Calculated properties

HISS predicts that P at the C position neighboring H in an interstitial position in 4H-CSi (on the quasi-cubic site of C, net spin 1 μB at charge +1 and 0 μB at charge 0, in a metastable form at charge +1) (remark: one charge is never the lowest (negative U); this method missed its lab check) has a (0/+1) charge transition level above the VBM of 0.63 eV and a donor ionization energy (0/+1) of 3.05 eV.

G0W0@r2SCAN + r2SCAN relaxation energies gives Sb at the Zn position in S$_{3}$SeZn$_{4}$ (P$\bar{4}$3m) (an ordered alloy) (remark: the host's gap may be too narrow; not converged with the cell's size; not checked against measurements) a (+1/+2) charge transition level above the VBM of 0.52 eV, a (0/+1) charge transition level above the VBM of 2.37 eV and an acceptor ionization energy (−1/0) of 2.90 eV.

DD-RSH-CAM gives Ag in an interstitial position in α-AlF$_{3}$ (R$\bar{3}$c) (remark: a lower state may be missing; less sure for a partly filled d or f shell; the carriers may be the host's own; a charge may not be stable; the host's gap may be too wide; this method missed its lab check) a (+2/+3) charge transition level above the VBM of 0.74 eV, a (+2/+3) charge transition level below the CBM of 14.78 eV, a (+1/+2) charge transition level above the VBM of 3.98 eV and a (+1/+2) charge transition level below the CBM of 11.55 eV.

r²SCAN predicts that an extra Ni atom in borophosphosilicate glass with three B and two P to 14 Si (mean over cells' lowest sites) (remark: not checked against measurements; the glass is a bond-switching model) has a (+1/+2) charge transition level above the VBM of 1.40 eV, a (0/+1) charge transition level above the VBM of 3.84 eV and an acceptor ionization energy (−1/0) of 3.96 eV.

r2SCAN with HSE06 band edges gives Ir at the Zn position in inverse spinel O$_{4}$SnZn$_{2}$ (P4$_{1}$22) (on the 4a site with 6 O neighbours at a mean 2.13 Å) (remark: spin-orbit coupling matters here, and is left out; less sure for a partly filled d or f shell; the host's gap may be too narrow) a (+1/+2) charge transition level above the VBM of 1.50 eV and a (+1/+2) charge transition level below the CBM of 1.77 eV.

HISS gives F in an interstitial position neighboring O in an interstitial position in diamond cubic Si (Fd$\bar{3}$m) (net spin 0 μB at charge +1 and 1 μB at charge 0) (remark: one charge is never the lowest (negative U); this method missed its lab check) a (0/+1) charge transition level above the VBM of 1.33 eV and a donor ionization energy (0/+1) of 0.09 eV.

dielectric-dependent range-separated hybrid r2SCAN predicts that Nb-for-Pt substitution in a freestanding 1T-phase PtS$_{2}$ monolayer (remark: such values missed their lab check) has a (0/+1) charge transition level above the VBM of 1.49 eV, a donor ionization energy (0/+1) of 1.67 eV, a (+1/0) charge transition level relative to the vacuum level of -5.78 eV, an acceptor ionization energy (−1/0) of 2.74 eV, a (−1/0) charge transition level below the CBM of 0.42 eV and a (0/-1) charge transition level relative to the vacuum level of -4.53 eV.

r²SCAN gives Zr at the Si position neighboring a native O interstitial in α-quartz O$_{2}$Si (net spin 1 μB at charge -1 and 0 μB at charge -2, in a metastable form at charge -2) (remark: this method missed its lab check) a (−2/−1) charge transition level above the VBM of 3.68 eV and a (−2/−1) charge transition level below the CBM of 2.92 eV.

HSE06 predicts that N at the O position in hexagonal La$_{2}$O$_{3}$ (net spin 1 μB at charge +6 and 0 μB at charge +5, in a metastable form at charge +5) (remark: it has rearranged away from the named sites; one charge is never the lowest (negative U); an unsure charge correction; the host itself traps this carrier about as well) has a (+5/+6) charge transition level above the VBM of 0.66 eV and a (+5/+6) charge transition level below the CBM of 4.58 eV.

DD-RSH-CAM predicts that Ir at the Si position in CN$_{4}$Si$_{2}$ (Aea2) (remark: spin-orbit coupling matters here, and is left out; less sure for a partly filled d or f shell; the carriers may be the host's own; a charge may not be stable) has a (+1/+2) charge transition level above the VBM of 0.47 eV, a (+1/+2) charge transition level below the CBM of 6.99 eV, a (−4/−2) charge transition level above the VBM of 6.24 eV and a (−4/−2) charge transition level below the CBM of 1.21 eV.

HSE06 gives W at the Hf position neighboring Y at the Hf position in HfO$_{4}$Zr (Pc) (an ordered alloy, in its lowest form at each charge) (remark: not checked against measurements) a (0/+1) charge transition level above the VBM of 3.27 eV, a d(E$_{T}$ − E$_{V}$)/dp, +1/0 level of -1 meV/GPa and a d[E$_{C}$ − ε(+1/0)]/dP of 12 meV/GPa.

DD-r2SCAN predicts that Ga at the Ge position neighboring Ga at the Ge position in argutite (GeO$_{2}$) (in its lowest form at each charge) (remark: not checked against measurements) has an acceptor ionization energy (−1/0) of 0.93 eV, a d(E$_{T}$ − E$_{V}$)/dp, 0/-1 level of -5 meV/GPa and a d[E$_{C}$ − ε(0/-1)]/dP of 58 meV/GPa.

DD-r2SCAN predicts that Be at the Ga position neighboring Mn at the Ga position in alpha-GaN (in its lowest form at each charge) (remark: not checked against measurements) has a (0/+1) charge transition level above the VBM of 1.12 eV, a d(E$_{T}$ − E$_{V}$)/dp, +1/0 level of -1 meV/GPa and a d[E$_{C}$ − ε(+1/0)]/dP of 39 meV/GPa.

rev-vdW-DF2 predicts that As_Ga in free-standing monolayer GaSe (remark: such values missed their lab check) has an acceptor ionization energy (−1/0) of 1.86 eV, a (−1/0) charge transition level below the CBM of 0.00 eV and a (0/-1) charge transition level relative to the vacuum level of -4.15 eV.

HSE06 predicts that Pt on Al's site in wurtzite AlN (P63mc) (net spin 1 μB at charge -2 and 0 μB at charge -3) has a (−3/−2) charge transition level above the VBM of 4.28 eV and a (−3/−2) charge transition level below the CBM of 1.31 eV.

G0W0@r2SCAN + r2SCAN relaxation energies predicts that S at the O position in sapphire (Al$_{2}$O$_{3}$) (remark: an unsure finite-size correction; the host's gap may be too narrow; not converged with the cell's size; not checked against measurements) has a (+4/+5) charge transition level above the VBM of 1.60 eV and a (0/+4) charge transition level above the VBM of 2.53 eV.

HSE06 predicts that W at the Sb position in stibnite S$_{3}$Sb$_{2}$ (on the 4c site with 5 S neighbours at a mean 2.70 Å) (remark: spin-orbit coupling matters here, and is left out; less sure for a partly filled d or f shell; the carriers may be the host's own) has a (−2/0) charge transition level above the VBM of 1.51 eV and a (−2/0) charge transition level below the CBM of 0.32 eV.

r2SCAN with HSE06 band edges predicts that Ni at the Al position in AlInP$_{2}$ (P$\bar{4}$m2) (remark: less sure for a partly filled d or f shell; this method missed its lab check) has a (0/+1) charge transition level above the VBM of 0.20 eV, a donor ionization energy (0/+1) of 2.06 eV, an acceptor ionization energy (−1/0) of 0.70 eV, a (−1/0) charge transition level below the CBM of 1.56 eV, a (−2/−1) charge transition level above the VBM of 1.75 eV and a (−2/−1) charge transition level below the CBM of 0.52 eV.

DD-r2SCAN gives Sn on Y's site in cubic Y2O3 (Ia-3) (on the Y site with 6 O neighbours at a mean 2.28 Å, net spin 1 μB at charge -2 and 0 μB at charge -3) (remark: one charge is never the lowest (negative U)) a (−3/−2) charge transition level above the VBM of 6.08 eV and a (−3/−2) charge transition level below the CBM of 0.74 eV.

HSE06 predicts that As at the Se position in Ge$_{4}$S$_{3}$Se (P$\bar{1}$) (an ordered alloy) (remark: not checked against measurements) has an acceptor ionization energy (−1/0) of 0.30 eV and a (−1/0) charge transition level below the CBM of 1.33 eV.

r2SCAN+rVV10 with HSE06 band edges gives W in an interstitial position in orthorhombic Sb$_{2}$Se$_{3}$ (Pnma) (remark: a lower state may be missing; spin-orbit coupling matters here, and is left out; less sure for a partly filled d or f shell; a charge may not be stable; an unsure finite-size correction) a (+5/+6) charge transition level above the VBM of 0.26 eV and a (+5/+6) charge transition level below the CBM of 1.15 eV.

r2SCAN with HSE06 band edges gives P in an interstitial position in Al$_{2}$MgO$_{4}$ spinel (Fd$\bar{3}$m) (remark: a lower state may be missing; the host's gap may be too narrow) an acceptor ionization energy (−1/0) of 5.21 eV and a (−1/0) charge transition level below the CBM of 1.97 eV.

PBEsol on r2SCAN geometries gives an additional nickel atom in the amorphous Y$_{2}$O$_{3}$ matrix (mean over cells' lowest sites) (remark: not checked against measurements; a learned potential made the glass) a (0/+1) charge transition level above the VBM of 1.93 eV.

HSE06 predicts that La at the Hf position in hafnon (HfO$_{4}$Si) (net spin 2 μB at charge +1 and 1 μB at charge 0) has a (0/+1) charge transition level above the VBM of 0.34 eV and a donor ionization energy (0/+1) of 6.90 eV.

HSE06 predicts that Ti in an interstitial position in Al$_{8}$As$_{7}$Sb (F$\bar{4}$3m) (an ordered alloy) (remark: a lower state may be missing; less sure for a partly filled d or f shell; this method missed its lab check) has a (+1/+2) charge transition level above the VBM of 0.59 eV and a (+1/+2) charge transition level below the CBM of 1.07 eV.

HSE06 gives Hg at the Ga position in cubic GaP (in its lowest form at each charge) (remark: not checked against measurements) an acceptor ionization energy (−1/0) of 0.14 eV, a d(E$_{T}$ − E$_{V}$)/dp, 0/-1 level of -2 meV/GPa and a d[E$_{C}$ − ε(0/-1)]/dP of -18 meV/GPa.

DD-r2SCAN predicts that substitutional Sc in diamond (C) (net spin 1 μB at charge 0 and 0 μB at charge -1) has an acceptor ionization energy (−1/0) of 2.16 eV and a (−1/0) charge transition level below the CBM of 3.42 eV.

r²SCAN gives Pd at the Ti position in rutile O$_{2}$Ti (net spin 1 μB at charge -1 and 2 μB at charge -2) (remark: depends on the cell's size; this method missed its lab check) a (−2/−1) charge transition level above the VBM of 1.49 eV and a (−2/−1) charge transition level below the CBM of 0.72 eV.

HISS predicts that La on Hf's site next to interstitial Cu in monoclinic HfO2 (P21/c) (net spin 0 μB at charge 0 and 1 μB at charge -1, in a metastable form at charge 0) (remark: one charge is never the lowest (negative U); this method missed its lab check) has an acceptor ionization energy (−1/0) of 5.93 eV and a (−1/0) charge transition level below the CBM of 0.65 eV.

r²SCAN predicts that Pd at the Ga position in zinc-blende AsGa (in its lowest form at each charge) (remark: the spin is unsure) has a (0/+1) charge transition level above the VBM of 0.03 eV, a d(E$_{T}$ − E$_{V}$)/dp, +1/0 level of 0 meV/GPa and a d[E$_{C}$ − ε(+1/0)]/dP of 111 meV/GPa.

DD-RSH-CAM predicts that P at the Al position in AlAs$_{8}$Ga$_{7}$ (F$\bar{4}$3m) (an ordered alloy) (remark: spin-orbit coupling matters here, and is left out; a charge may not be stable) has an acceptor ionization energy (−1/0) of 1.62 eV and a (−1/0) charge transition level below the CBM of 0.09 eV.

HSE06 gives Si on Mo's site in free-standing monolayer MoSi2N4 (remark: a charge is only barely stable; such values missed their lab check) a (0/+1) charge transition level above the VBM of 0.13 eV, a donor ionization energy (0/+1) of 2.15 eV and a (+1/0) charge transition level relative to the vacuum level of -5.66 eV.